* zinc-blende magnesium sulfide: revPBE0 calculated bandgap energy 5.37 eV
* tetragonal Li₂Be₂PAs (P4mm): HSEsol calculated bandgap energy 1.62 eV
* LuFClI (R3m): HISS calculated bandgap energy 4.36 eV
* orthorhombic P₄Se₃ (tetraphosphorus triselenide) (Pnma), fixed As₄Se₃ cell: GLLB-SC calculated bandgap energy 2.99 eV